DFT results

With G₀W₀@HSE06 with spin-orbit coupling, we obtain for InBi [Pnnm] (start: HSE06) a class margin from G₀W₀ quasiparticle energies of 0.44 eV, an E$_{inv}$ (G0W0, negative for inverted bands) of -0.44 eV and a lasting inversion energy from one-shot GW of -0.44 eV.
With r2SCAN, we obtain for monoclinic Nd$_{2}$TiVO$_{6}$ [P2$_{1}$/c] a bulk modulus of 181 GPa.
With r2SCAN, we obtain for rhombohedral Sr$_{2}$Be$_{3}$Sc$_{2}$SiO$_{10}$ [R3m] a formation enthalpy of -3.22 eV atom⁻¹.
Calculations on tetragonal WCuSi$_{2}$ [I4/mmm] with r2SCAN yield a volumetric mass density of 9.64 g/cm^3, a decomposition energy ΔE$_{d}$ (compound minus competing phases) of 381 meV per atom, a crystal binding energy relative to isolated atoms of 5.15 eV atom⁻¹ and a DOS at E$_{F}$ of 0.44 per eV per atom.
With r2SCAN+rVV10, we obtain for TiSiOF6 [Cc] a volumetric mass density of 2.92 g/cm^3, a decomposition energy ΔE$_{d}$ (compound minus competing phases) of 40 meV per atom and a crystal binding energy relative to isolated atoms of 5.44 eV atom⁻¹.
With G0W0 with spin-orbit coupling, we obtain for triclinic SbI$_{2}$Cl$_{7}$ [P-1] a calculated VBM–CBM gap of 2.81 eV.
With r2SCAN, we obtain for an orthorhombic Ir$_{2}$WO$_{6}$(110) slab [Pna2$_{1}$] (against: water) an ionization energy (IE) calculated with a semilocal XC functional of 5.29 eV and a depth of the conduction band minimum below the vacuum level in semilocal DFT of 4.99 eV.
With r2SCAN+U, we obtain for orthorhombic CaBiFeO$_{4}$ [P2$_{1}$2$_{1}$2$_{1}$] a mean atomic volume of 13.3 Å³/atom.
Calculations on monoclinic MgHg$_{3}$O$_{4}$ [C2/m] with r2SCAN+rVV10 yield a mean atomic volume of 15.0 Å³/atom.
With r2SCAN+rVV10, we obtain for tetragonal NdFeTe$_{3}$ [P4/nmm] a mean atomic volume of 28.8 Å³/atom.
With r2SCAN+rVV10, we obtain for orthorhombic In$_{2}$GeSe$_{5}$ [Cmce] a formation enthalpy of -0.53 eV atom⁻¹.
Calculations on monoclinic CuNi$_{2}$O$_{3}$ [C2/c] with r2SCAN+U yield a modulus of elasticity in shear of 77 GPa and an E-modulus of 203 GPa.
With r2SCAN, we obtain for Nb3MnC [P4/nmm] a maximum local magnetic moment of 3.02 Bohr magnetons, a μ$_{0M}$ of 0.00 T, a Fermi-level spin polarization magnitude of 0.00 % and a ferromagnetic stabilization energy relative to the lowest competing magnetic order of -317 meV per magnetic atom.
Calculations on orthorhombic W$_{6}$B [Cmcm] with r2SCAN yield a mean atomic volume of 14.3 Å³/atom.
Calculations on Sr3MgGeP4 [P-42m] with r2SCAN yield a volumetric mass density of 2.85 g/cm^3, a decomposition energy ΔE$_{d}$ (compound minus competing phases) of 321 meV per atom and a crystal binding energy relative to isolated atoms of 3.48 eV atom⁻¹.
Calculations on BiMoSbSe5 [P-1] with r2SCAN+rVV10 yield a volumetric mass density of 6.65 g/cm^3, a decomposition energy ΔE$_{d}$ (compound minus competing phases) of 46 meV per atom and a crystal binding energy relative to isolated atoms of 3.57 eV atom⁻¹.
With r2SCAN, we obtain for tetragonal Li$_{4}$CaF$_{6}$ [P4/mmm] a modulus of elasticity in shear of 46 GPa and an E-modulus of 113 GPa.
With r2SCAN+rVV10, we obtain for Fr5InTe4 [I222] a net spin moment of 0.00 μB/atom.
With HSE06, we obtain for cubic NaBaOsReO$_{6}$ [F-43m] a maximum local magnetic moment of 1.19 Bohr magnetons and a μ$_{0M}$ of 0.00 T.
With r2SCAN, we obtain for hexagonal TiMoN$_{2}$ [P6$_{3}$/mmc] a formation enthalpy of -1.12 eV atom⁻¹.
Calculations on tetragonal C$_{5}$H$_{4}$ [I-42m] with HSE06 yield a calculated VBM–CBM gap of 4.99 eV.
Calculations on orthorhombic VRh$_{2}$Ir [Cmcm] with r2SCAN yield a volumetric mass density of 13.78 g/cm^3, a crystal binding energy relative to isolated atoms of 6.14 eV atom⁻¹ and a DOS at E$_{F}$ of 0.478 per eV per atom.
Calculations on orthorhombic Co$_{3}$Ni$_{4}$ [Immm] with r2SCAN yield a modulus of elasticity in shear of 96 GPa and an E-modulus of 252 GPa.
With r2SCAN, we obtain for tetragonal Hf$_{2}$TaC [P4/nmm] a volumetric mass density of 13.79 g/cm^3, a decomposition energy ΔE$_{d}$ (compound minus competing phases) of 42 meV per atom, a crystal binding energy relative to isolated atoms of 7.61 eV atom⁻¹ and a DOS at E$_{F}$ of 0.64 per eV per atom.
With r2SCAN+U+rVV10, we obtain for Mo2O2BrCl5 [P21] a formation enthalpy of -1.18 eV atom⁻¹.
Calculations on Sc2Co2NiCuIn2 [P-4m2] with r2SCAN yield a net spin moment of 0.00 μB/atom.
Calculations on monoclinic Hf$_{3}$MoN$_{6}$ [P2$_{1}$/m] with r2SCAN yield a formation enthalpy of -1.41 eV atom⁻¹.
With QSGW with the vertex, we obtain for trigonal silver indium sulfide [P3m1] a QP energy gap at the vertex-corrected QSGW level of 1.90 eV and a minimum direct band gap from QSGW with vertex corrections of 2.14 eV. Experiment gives AgInS2 (chalcopyrite, I-42d) a band gap of 1.87 eV (300 K) and a band gap of 1.9 eV (298 K, low-temperature form).
With r2SCAN+U, we obtain for tetragonal Tm$_{2}$Cr$_{2}$O$_{7}$ [I4$_{1}$/a] a mean atomic volume of 10.8 Å³/atom.
With r2SCAN, we obtain for Sc4B3Bi [P3] (remark: the magnetic order is undecided) a maximum local magnetic moment of 1.04 Bohr magnetons, a μ$_{0M}$ of 0.23 T, a Fermi-level spin polarization magnitude of 25 % and a ferromagnetic stabilization energy relative to the lowest competing magnetic order of 0.0 meV per magnetic atom.
Calculations on a half-Heusler MgCuSb(100) slab with PBEsol yield a surface energy γ of 0.93 J/m^2.
Calculations on orthorhombic neodymium chromite [Pnma] with r2SCAN+DMFT on the frontier bands at 600 K (remark: 4f moments left out) yield an instantaneous on-site magnetic moment along a single axis from dynamical mean-field theory applied to the frontier bands of 2.98 Bohr magnetons.